Computed values

| Crystal | Space group | Theory | Result |
|---|---|---|---|
| Li₃YbSb₂ | P3̄m1, #164 | r2SCAN | bare plasma frequency ω_pl 2.19 eV; rms band velocity at the Fermi level 2.12 ×10⁵ m/s; electrical resistivity times electron MFP 31.6 ×10⁻¹⁶ Ω m²; smallest principal plasma frequency 1.63 eV; ħω_p (max) 2.42 eV; product of bulk resistivity and mean free path (ρ_0λ) along the optimal axis 28.9 ×10⁻¹⁶ Ω m² |
| LiSr2Si3 | Fddd | r2SCAN | bare plasma frequency ω_pl 0.33 eV; rms band velocity at the Fermi level 1.34 ×10⁵ m/s; electrical resistivity times electron MFP 650 ×10⁻¹⁶ Ω m²; smallest principal plasma frequency 0.25 eV; ħω_p (max) 0.41 eV; product of bulk resistivity and mean free path (ρ_0λ) along the optimal axis 440 ×10⁻¹⁶ Ω m² |
| C₁₄H₁₇N₃S | P1̄, #2 | r2SCAN+rVV10 | theoretical bandgap 1.87 eV |
| Zr3Mo4 | I4/mmm | r2SCAN | ρλ product along the least favorable axis 20.3 ×10⁻¹⁶ Ω m² |